First-principles data

1. SiF(ads) → F(ads) + Si(ads) on CoSi2(110) (Co/Si termination): harmonic transition-state theory on rev-vdW-DF2 (remark: this method missed its lab check on barriers) log10 of the forward rate constant in s⁻¹ (200 °C) -2.1, log10 of the forward rate constant in s⁻¹ (300 °C) 0.5, log10 of the forward rate constant in s⁻¹ (400 °C) 2.4, log10 of the backward rate constant in s⁻¹ (300 °C, per site at unit coverages) 5.5
2. SiH4* dissociation into SiH3* + H* on the Ir(211) surface at an acac coverage of 1.6 nm⁻², 1.82 nm² cell, acac: acetylacetonate: harmonic transition-state theory on rev-vdW-DF2 (remark: this method missed its lab check on clean surfaces' barriers; the layer rearranges into a lower form than its reference; it may split as it lands; the layer has a lower arrangement that the search missed; counts from the reactant's rearranged layer; the search may have missed a lower arrangement of the layer; the saddle is mainly another motion than the bond's breaking; further bonds break past the saddle) log10 of the forward rate constant in s⁻¹ (200 °C) 6.8, log10 of the forward rate constant in s⁻¹ (300 °C) 7.5, log10 of the forward rate constant in s⁻¹ (400 °C) 8.1
3. CH3NC(CH3)O* → CH3C(O)NCH2* + H* on Co(0001): harmonic transition-state theory on RPBE//rev-vdW-DF2 log10 of the forward rate constant in s⁻¹ (200 °C) 5.2, log10 of the forward rate constant in s⁻¹ (300 °C) 6.6, log10 of the forward rate constant in s⁻¹ (400 °C) 7.5, log10 of the backward rate constant in s⁻¹ (300 °C, per site at unit coverages) 7.6
4. SiHCl2–H bond-breaking step SiH2Cl2* → SiHCl2* + H* on Si-terminated Mo3Si(110) with 3.7 PF3 nm⁻² preadsorbed, 1.35 nm² cell: harmonic transition-state theory on optB88-vdW//rev-vdW-DF2 (remark: the same calculation in rev-vdW-DF2 missed its lab check on clean surfaces' barriers; the layer rearranges into a higher form than its reference, and a lower one may exist; an adsorbed state may be short-lived) log10 of the forward rate constant in s⁻¹ (200 °C) 12.3, log10 of the forward rate constant in s⁻¹ (300 °C) 12.5, log10 of the forward rate constant in s⁻¹ (400 °C) 12.6
5. dissociation of H from adsorbed BH2OC(CH3)(CHC(CH3)(O)), leaving BHOC(CH3)(CHC(CH3)(O))* with H* also adsorbed, at Rh(211): harmonic transition-state theory on optB88-vdW//rev-vdW-DF2 (remark: the same calculation in rev-vdW-DF2 missed its lab check on barriers; a lower, chelated state may have been missed) log10 of the forward rate constant in s⁻¹ (200 °C) 10.8, log10 of the forward rate constant in s⁻¹ (300 °C) 11.3, log10 of the forward rate constant in s⁻¹ (400 °C) 11.6
6. MoOCl4* → MoOCl3* + Cl* on Mo(321) precovered with 16.2 B/nm², 1.11 nm² cell: harmonic transition-state theory on RPBE//rev-vdW-DF2 (remark: it may split as it lands; the search may have missed a lower arrangement of the layer; may be too fast, as any rise to the separated fragments isn't counted) log10 of the forward rate constant in s⁻¹ (200 °C) 12.8, log10 of the forward rate constant in s⁻¹ (300 °C) 12.7, log10 of the forward rate constant in s⁻¹ (400 °C) 12.7
7. reaction Ru(PhEt)(chd)* + O* → Ru(chd)* + cyclo[C(CH2CH3)(O)CHCHCHCHCH]* on Ru(0001) precovered with 5.0 O per nm², 1.59 nm² cell, PhEt: ethylbenzene, chd: 1,3-cyclohexadiene: harmonic transition-state theory on optB88-vdW//rev-vdW-DF2 (remark: the same calculation in rev-vdW-DF2 missed its lab check on clean surfaces' barriers; only an estimate, as no saddle converged; may be too fast, as any rise to the separated fragments isn't counted) log10 of the forward rate constant in s⁻¹ (200 °C, per site at unit coverages) -8.6, log10 of the forward rate constant in s⁻¹ (300 °C, per site at unit coverages) -4.7, log10 of the forward rate constant in s⁻¹ (400 °C, per site at unit coverages) -1.9
8. SiFCH3* → SiCH3* + F* on Pt(111): harmonic transition-state theory on r²SCAN+rVV10//rev-vdW-DF2 (remark: the same calculation in rev-vdW-DF2 missed its lab check on barriers) log10 of the forward rate constant in s⁻¹ (200 °C) -2.5, log10 of the forward rate constant in s⁻¹ (300 °C) 0.4, log10 of the forward rate constant in s⁻¹ (400 °C) 2.2, log10 of the backward rate constant in s⁻¹ (300 °C, per site at unit coverages) 13.1
9. reaction HfCp2Cl2* → HfCp2Cl* + Cl* on Hf/N-terminated HfN(100): harmonic transition-state theory on optB88-vdW//rev-vdW-DF2 (remark: the same calculation in rev-vdW-DF2 missed its lab check on barriers; the saddle has no imaginary mode on a rigid slab) log10 of the forward rate constant in s⁻¹ (200 °C) 6.2, log10 of the forward rate constant in s⁻¹ (300 °C) 7.3, log10 of the forward rate constant in s⁻¹ (400 °C) 8.0, log10 of the backward rate constant in s⁻¹ (300 °C, per site at unit coverages) -3.0, log10 of the reaction probability per collision from the gas (300 °C) 0.0
10. CoH(PF3)4* → Co(PF3)4* + H* on Co/Si-terminated CoSi(100) with 2.6 preadsorbed PF3 per nm², 1.56 nm² cell: harmonic transition-state theory on rev-vdW-DF2 (remark: this method missed its lab check on clean surfaces' barriers; may be too fast, as any rise to the separated fragments isn't counted) log10 of the forward rate constant in s⁻¹ (200 °C) 6.8, log10 of the forward rate constant in s⁻¹ (300 °C) 7.9, log10 of the forward rate constant in s⁻¹ (400 °C) 8.7, log10 of the reaction probability per collision from the gas (300 °C, if the layer doesn't block it) -3.4
11. decomposition of adsorbed Ta(CH3)(NH)Cl to adsorbed Ta(CH3)(NH) and adsorbed Cl on the nitrogen-terminated (10-11) face of ε-TaN: harmonic transition-state theory on RPBE//rev-vdW-DF2 (remark: an earlier saddle may be higher) log10 of the forward rate constant in s⁻¹ (200 °C) 2.6, log10 of the forward rate constant in s⁻¹ (300 °C) 4.5, log10 of the forward rate constant in s⁻¹ (400 °C) 5.8, log10 of the backward rate constant in s⁻¹ (300 °C, per site at unit coverages) 5.0
12. the reaction Al(hfac)I2* → Al(hfac)I* + I* on Al/Cu-terminated η2-CuAl(001) (axes b < c < a), hfac: hexafluoroacetylacetonate: harmonic transition-state theory on RPBE//rev-vdW-DF2 log10 of the forward rate constant in s⁻¹ (200 °C) 12.1, log10 of the forward rate constant in s⁻¹ (300 °C) 12.2, log10 of the forward rate constant in s⁻¹ (400 °C) 12.2, log10 of the backward rate constant in s⁻¹ (300 °C, per site at unit coverages) 3.7, log10 of the reaction probability per collision from the gas (300 °C) -0.5
13. the reaction Ni(CH2CHCH2)(Cp)* → Ni(cyclo[CCHCHCHCH])(CH2CHCH2)* + H* on Ni-terminated δ-Ni2Si(100) (axes b < a < c) precovered with 22.9 Ni per nm², 1.05 nm² cell: harmonic transition-state theory on rev-vdW-DF2 (remark: this method missed its lab check on clean surfaces' barriers; an adsorbate's ring lies on the surface, and has nearly left its metal; an adsorbed state may be short-lived; the program warned about an electronic state; may be too fast, as any rise to the separated fragments isn't counted) log10 of the forward rate constant in s⁻¹ (200 °C) 6.2, log10 of the forward rate constant in s⁻¹ (300 °C) 7.3, log10 of the forward rate constant in s⁻¹ (400 °C) 8.1
14. CH3CH(CH3)NC(CH2)NCH(CH2)CH2(ads) → CH3C(CH3)NC(CH2)NCH(CH2)CH2(ads) + H(ads) on NiSi(010) (Ni/Si termination, b < a < c): harmonic transition-state theory on r²SCAN+rVV10//rev-vdW-DF2 (remark: the same calculation in rev-vdW-DF2 missed its lab check on barriers) log10 of the forward rate constant in s⁻¹ (200 °C) 3.7, log10 of the forward rate constant in s⁻¹ (300 °C) 5.5, log10 of the forward rate constant in s⁻¹ (400 °C) 6.7, log10 of the backward rate constant in s⁻¹ (300 °C, per site at unit coverages) 6.2
15. reaction ZrCpCl3* + Si* → ZrCpCl2* + SiCl* on Si-terminated ZrSi2(021) (axes c < a < b): harmonic transition-state theory on rev-vdW-DF2 (remark: this method missed its lab check on barriers) log10 of the forward rate constant in s⁻¹ (200 °C, per site at unit coverages) 6.5, log10 of the forward rate constant in s⁻¹ (300 °C, per site at unit coverages) 7.5, log10 of the forward rate constant in s⁻¹ (400 °C, per site at unit coverages) 8.2, log10 of the backward rate constant in s⁻¹ (300 °C, per site at unit coverages) 2.1
16. the reaction SiHCl3* → SiHCl2* + Cl* on Si-terminated tetragonal MoSi2(112) precovered with 8.1 Cl per nm², 1.24 nm² cell: harmonic transition-state theory on rev-vdW-DF2 (remark: this method missed its lab check on clean surfaces' barriers; the surface itself rearranges; the layer has a lower arrangement that the search missed; the layer rearranges into a higher form than its reference, and a lower one may exist; may include a further rebuilding of the surface) log10 of the forward rate constant in s⁻¹ (200 °C) -17.0, log10 of the forward rate constant in s⁻¹ (300 °C) -12.0, log10 of the forward rate constant in s⁻¹ (400 °C) -8.4
17. the reaction NbCp2* → Nb(Cp)* + (Cp)* on Si-terminated NbSi2(10-12): harmonic transition-state theory on RPBE//rev-vdW-DF2 (remark: an adsorbate's ring lies on the surface, and has nearly left its metal) log10 of the forward rate constant in s⁻¹ (200 °C) 12.4, log10 of the forward rate constant in s⁻¹ (300 °C) 12.6, log10 of the forward rate constant in s⁻¹ (400 °C) 12.7
18. SiH2I2* → SiH2I* + I* on Si-terminated tetragonal WSi2(112) with 14.5 preadsorbed Si atoms/nm², 1.24 nm² cell: harmonic transition-state theory on rev-vdW-DF2 (remark: this method missed its lab check on clean surfaces' barriers; the surface itself rearranges; the layer rearranges into a lower form than its reference; an adsorbed state may be short-lived; the barrier may be far too high, as the path may not begin at the reactant's lowest pose; the search may have missed a lower arrangement of the layer) log10 of the forward rate constant in s⁻¹ (200 °C) 8.6, log10 of the forward rate constant in s⁻¹ (300 °C) 9.3, log10 of the forward rate constant in s⁻¹ (400 °C) 9.7
19. CH3NC(CH3)O* → CH3C(O)NCH2* + H* on Cu(111): harmonic transition-state theory on rev-vdW-DF2 (remark: this method missed its lab check on barriers) log10 of the forward rate constant in s⁻¹ (200 °C) -0.7, log10 of the forward rate constant in s⁻¹ (300 °C) 1.6, log10 of the forward rate constant in s⁻¹ (400 °C) 3.2, log10 of the backward rate constant in s⁻¹ (300 °C, per site at unit coverages) 7.8
20. reaction Si3H8* → SiH3SiH2* + SiH3* on Si-terminated IrSi(011) (axes b < a < c) precovered with 4.4 PF3 per nm², 1.57 nm² cell: harmonic transition-state theory on optB88-vdW//rev-vdW-DF2 (remark: the same calculation in rev-vdW-DF2 missed its lab check on clean surfaces' barriers; further bonds break past the saddle) log10 of the forward rate constant in s⁻¹ (200 °C) -10.3, log10 of the forward rate constant in s⁻¹ (300 °C) -6.7, log10 of the forward rate constant in s⁻¹ (400 °C) -4.3, log10 of the reaction probability per collision from the gas (300 °C, if the layer doesn't block it) -18.8
21. conversion of cyclo[CH2CH2CH2CH2CH2CH2]* to cyclo[CH2CH2CH2CH2CH2CH]* plus H* on the (021)-oriented, Si-terminated C49-TiSi2 slab (axes a < c < b): harmonic transition-state theory on RPBE//rev-vdW-DF2 (remark: the reactant is unbound in this method, so this means little) log10 of the forward rate constant in s⁻¹ (200 °C) -4.9, log10 of the forward rate constant in s⁻¹ (300 °C) -1.8, log10 of the forward rate constant in s⁻¹ (400 °C) 0.3
22. the reaction HfF3* → HfF2* + F* on Si-terminated HfSi(210) (axes b < c < a): harmonic transition-state theory on optB88-vdW//rev-vdW-DF2 (remark: the same calculation in rev-vdW-DF2 missed its lab check on barriers) log10 of the forward rate constant in s⁻¹ (200 °C) 0.6, log10 of the forward rate constant in s⁻¹ (300 °C) 2.7, log10 of the forward rate constant in s⁻¹ (400 °C) 4.2, log10 of the backward rate constant in s⁻¹ (300 °C, per site at unit coverages) 9.1
23. bond-breaking step that turns adsorbed CH2CHC into adsorbed CHCHC plus hydrogen adatom on Si/Ti-terminated Ti5Si3(0001): harmonic transition-state theory on rev-vdW-DF2 (remark: this method missed its lab check on barriers; the program warned about an electronic state) log10 of the forward rate constant in s⁻¹ (200 °C) 6.2, log10 of the forward rate constant in s⁻¹ (300 °C) 7.4, log10 of the forward rate constant in s⁻¹ (400 °C) 8.2, log10 of the backward rate constant in s⁻¹ (300 °C, per site at unit coverages) -4.8
24. Al(CH3)ClI* → Al(CH3)Cl* + I* over the clean Al-terminated D023-ZrAl3(110) surface: harmonic transition-state theory on optB88-vdW//rev-vdW-DF2 (remark: the same calculation in rev-vdW-DF2 missed its lab check on barriers; no saddle, as the path falls straight to the products) log10 of the forward rate constant in s⁻¹ (200 °C) 12.9, log10 of the forward rate constant in s⁻¹ (300 °C) 12.8, log10 of the forward rate constant in s⁻¹ (400 °C) 12.7, log10 of the backward rate constant in s⁻¹ (300 °C, per site at unit coverages) 11.1, log10 of the reaction probability per collision from the gas (300 °C) 0.0